First-principles data

Within PBE0-D3(BJ)//ωB97X-D3(BJ), the gas-phase proton-transfer reaction Zr(CH₃O)₂Cl₂ + CH₃OH → Zr(CH₃O)₃Cl + HCl (remark: the same calculation in ωB97M-V missed its lab check on transition metals' reaction enthalpies) is found to have a Δ_rH(298 K) of 27.1 kJ/mol. the gas-phase protolysis SiH2I2 + HBr → SiH2BrI + HI was studied in ωB97M-V//ωB97X-D3(BJ), where its Δ_rH(298 K) equals -11.1 kJ/mol, its molar Gibbs energy change on reaction at 100 °C and a pressure of 1 bar equals -13.5 kJ/mol, its molar Gibbs energy change on reaction at 200 °C and a pressure of 1 bar equals -14.2 kJ/mol, its molar Gibbs energy change on reaction at 300 °C and a pressure of 1 bar equals -14.9 kJ/mol and its molar Gibbs energy change on reaction at 400 °C and a pressure of 1 bar equals -15.6 kJ/mol. the gas-phase oxidative addition NbHCp2 + Si2H6 → NbH(SiH3)2Cp2 was studied in ωB97M-V//ωB97X-D3(BJ) (remark: this method missed its lab check on transition metals' reaction enthalpies), where its Δ_rH(298 K) equals -157.5 kJ/mol, its molar Gibbs energy change on reaction at 100 °C and a pressure of 1 bar equals -78.4 kJ/mol, its molar Gibbs energy change on reaction at 200 °C and a pressure of 1 bar equals -57.4 kJ/mol, its molar Gibbs energy change on reaction at 300 °C and a pressure of 1 bar equals -36.5 kJ/mol and its molar Gibbs energy change on reaction at 400 °C and a pressure of 1 bar equals -15.9 kJ/mol. Within PBE0-D3(BJ)//ωB97X-D3(BJ), the gas-phase ligand exchange Rh(EtCp)(CO)2 + AlCl3 → RhCl(CO)2 + Al(EtCp)Cl2 (remark: not checked against measurements) is found to have a Δ_rH(298 K) of 139.2 kJ/mol. the homogeneous gas reaction in which Pt(CH₃)₂(CO) oxidatively adds H₂O to afford PtH(CH₃)₂(OH)(CO) was studied in ωB97M-V//ωB97X-D3(BJ) (remark: this method missed its lab check on transition metals' reaction enthalpies; a species has a lower, rearranged form), where its Δ_rH(298 K) equals 46.7 kJ/mol, its molar Gibbs energy change on reaction at 100 °C and a pressure of 1 bar equals 103.5 kJ/mol, its molar Gibbs energy change on reaction at 200 °C and a pressure of 1 bar equals 118.6 kJ/mol, its molar Gibbs energy change on reaction at 300 °C and a pressure of 1 bar equals 133.7 kJ/mol and its molar Gibbs energy change on reaction at 400 °C and a pressure of 1 bar equals 148.5 kJ/mol. the gas-phase protolysis Cu(iPr-amd) + CH3CH(CH3)OH → Cu(CH3CH(CH3)O) + HiPr-amd (HiPr-amd: N,N'-diisopropylacetamidine, iPr-amd: N,N'-diisopropylacetamidinate) was studied in r2SCAN-D4//ωB97X-D3(BJ) (remark: the same calculation in ωB97M-V missed its lab check on transition metals' reaction enthalpies), where its Δ_rH(298 K) equals 43.4 kJ/mol. Within PW6B95-D3(BJ)//ωB97X-D3(BJ), the gas-phase abstraction Ni(tmeda)Cl₂ + Cl → Ni(CH₃N(CH₂)CH₂CH₂N(CH₃)CH₃)Cl₂ + HCl (tmeda: tetramethylethylenediamine) (remark: the same calculation in ωB97M-V missed its lab check on transition metals' reaction enthalpies; spin-contaminated) is found to have a Δ_rH(298 K) of -93.8 kJ/mol. the gas-phase oxygen transfer Ir(hfac)(CO)2 + N2O → IrO(hfac)(CO)2 + N2 (hfac: hexafluoroacetylacetonate) was studied in r2SCAN-D4//ωB97X-D3(BJ) (remark: the same calculation in ωB97M-V missed its lab check on transition metals' reaction enthalpies), where its Δ_rH(298 K) equals 40.6 kJ/mol. the gas-phase protolysis RhCl3 + H2O2 → Rh(OOH)Cl2 + HCl was studied in r2SCAN-D4//ωB97X-D3(BJ) (remark: the same calculation in ωB97M-V missed its lab check on transition metals' reaction enthalpies; a ground state's spin is unsure), where its Δ_rH(298 K) equals -18.7 kJ/mol. the gas-phase protolysis Si(CH3)(N(CH3)2)(OCH3)2 + CH3OH → Si(N(CH3)2)(OCH3)3 + CH4 was studied in ωB97M-V//ωB97X-D3(BJ), where its Δ_rH(298 K) equals -116.3 kJ/mol, its molar Gibbs energy change on reaction at 100 °C and a pressure of 1 bar equals -104.7 kJ/mol, its molar Gibbs energy change on reaction at 200 °C and a pressure of 1 bar equals -101.1 kJ/mol, its molar Gibbs energy change on reaction at 300 °C and a pressure of 1 bar equals -97.3 kJ/mol and its molar Gibbs energy change on reaction at 400 °C and a pressure of 1 bar equals -93.4 kJ/mol. Within CCSD(T)//ωB97X-D3(BJ), the gas-phase ligand exchange MoH3Cl + AlH3 → MoH4 + AlH2Cl (remark: not checked against measurements) is found to have a Δ_rH(298 K) of -1.6 kJ/mol. Within PBE0-D3(BJ)//ωB97X-D3(BJ), the insertion NbCl₅(g) + SiHCl(g) → Nb(SiHCl₂)Cl₄(g) (remark: the same calculation in ωB97M-V missed its lab check on transition metals' reaction enthalpies; an atom bridges the metal and another atom in the product) is found to have a Δ_rH(298 K) of -205.6 kJ/mol. the gas-phase ligand exchange In(CH3)F2 + Al(CH3)3 → In(CH3)2F + Al(CH3)2F was studied in PW6B95-D3(BJ)//ωB97X-D3(BJ) (remark: not checked against measurements), where its Δ_rH(298 K) equals -119.8 kJ/mol. Within PW6B95-D3(BJ)//ωB97X-D3(BJ), the gas-phase silylation RhCl(PF3)2 + SiH2Cl2 → Rh(SiHCl2)(PF3)2 + HCl (remark: not checked against measurements; an atom bridges the metal and another atom in the product) is found to have a Δ_rH(298 K) of -0.7 kJ/mol. the gas-phase abstraction reaction between Cu(Me-amd) and CH₃ producing Cu(CH₃NC(CH₃)NCH₂) plus CH₄ (Me-amd: N,N'-dimethylacetamidinate) was studied in CCSD(T)//ωB97X-D3(BJ) (remark: the same calculation in ωB97M-V missed its lab check on transition metals' reaction enthalpies), where its Δ_rH(298 K) equals -103.7 kJ/mol. the homogeneous gas reaction in which RhH(PF₃)₃ oxidatively adds HCl to afford RhH₂Cl(PF₃)₃ was studied in r2SCAN-D4//ωB97X-D3(BJ) (remark: the same calculation in ωB97M-V missed its lab check on transition metals' reaction enthalpies), where its Δ_rH(298 K) equals -76.9 kJ/mol. the gas-phase abstraction Co(Me-amd)2 + CH3 → Co(CH3NC(CH3)NCH2)(Me-amd) + CH4 (Me-amd: N,N'-dimethylacetamidinate) was studied in r2SCAN-D4//ωB97X-D3(BJ) (remark: the same calculation in ωB97M-V missed its lab check on transition metals' reaction enthalpies; spin-contaminated), where its Δ_rH(298 K) equals -107.7 kJ/mol. the gas-phase oxidative addition IrCl(CO)2 + HI → IrHClI(CO)2 was studied in CCSD(T)//ωB97X-D3(BJ) (remark: the same calculation in ωB97M-V missed its lab check on transition metals' reaction enthalpies), where its Δ_rH(298 K) equals -124.1 kJ/mol. the gas-phase protolysis GaHF2 + H2 → GaH2F + HF was studied in r2SCAN-D4//ωB97X-D3(BJ), where its Δ_rH(298 K) equals 85.3 kJ/mol. Within PW6B95-D3(BJ)//ωB97X-D3(BJ), the ligand-exchange pathway from BH₂CH₃ + SiH₄ to BH₃ + SiH₃CH₃ in the gas phase (remark: not checked against measurements) is found to have a Δ_rH(298 K) of 17.1 kJ/mol. Within PBE0-D3(BJ)//ωB97X-D3(BJ), the homogeneous gas reaction in which Pt(CH₂CHCH₂)₂ oxidatively adds H₂O to afford PtH(CH₂CHCH₂)₂(OH) (remark: the same calculation in ωB97M-V missed its lab check on transition metals' reaction enthalpies; the path may end in a higher isomer of the product) is found to have a Δ_rH(298 K) of 121.3 kJ/mol. Within ωB97M-V//ωB97X-D3(BJ), the gas-phase silylation TaI5 + SiHCl3 → Ta(SiCl3)I4 + HI (remark: not checked against measurements; an atom bridges the metal and another atom in the product) is found to have a Δ_rH(298 K) of 92.8 kJ/mol, a molar Gibbs energy change on reaction at 100 °C and a pressure of 1 bar of 100.7 kJ/mol, a molar Gibbs energy change on reaction at 200 °C and a pressure of 1 bar of 103.2 kJ/mol, a molar Gibbs energy change on reaction at 300 °C and a pressure of 1 bar of 105.7 kJ/mol and a molar Gibbs energy change on reaction at 400 °C and a pressure of 1 bar of 108.2 kJ/mol. the gas-phase protolysis MoHCp2(OH) + H2O → MoCp2(OH)2 + H2 was studied in PBE0-D3(BJ)//ωB97X-D3(BJ) (remark: the same calculation in ωB97M-V missed its lab check on transition metals' reaction enthalpies), where its Δ_rH(298 K) equals 26.8 kJ/mol. Within r2SCAN-D4//ωB97X-D3(BJ), the homogeneous gas reaction in which RuCl₂(CO)₂ oxidatively adds H₂O to afford RuH(OH)Cl₂(CO)₂ (remark: the same calculation in ωB97M-V missed its lab check on transition metals' reaction enthalpies) is found to have a Δ_rH(298 K) of 78.0 kJ/mol. the gas-phase protolysis In(NH2)F2 + NH3 → In(NH2)2F + HF was studied in PBE0-D3(BJ)//ωB97X-D3(BJ), where its Δ_rH(298 K) equals 39.5 kJ/mol. Within ωB97M-V//ωB97X-D3(BJ), the gas-phase oxidative addition Rh(Me-amd)(CO)2 + CH3OH → RhH(Me-amd)(CH3O)(CO)2 (Me-amd: N,N'-dimethylacetamidinate) (remark: this method missed its lab check on transition metals' reaction enthalpies; a species has a lower, rearranged form) is found to have a Δ_rH(298 K) of 82.7 kJ/mol, a molar Gibbs energy change on reaction at 100 °C and a pressure of 1 bar of 148.6 kJ/mol, a molar Gibbs energy change on reaction at 200 °C and a pressure of 1 bar of 166.5 kJ/mol, a molar Gibbs energy change on reaction at 300 °C and a pressure of 1 bar of 184.1 kJ/mol and a molar Gibbs energy change on reaction at 400 °C and a pressure of 1 bar of 201.6 kJ/mol. Within PBE0-D3(BJ)//ωB97X-D3(BJ), the gas-phase protolysis Si(CH3)2(N(CH3)2)(OCH3) + CH3OH → Si(CH3)(N(CH3)2)(OCH3)2 + CH4 is found to have a Δ_rH(298 K) of -112.1 kJ/mol.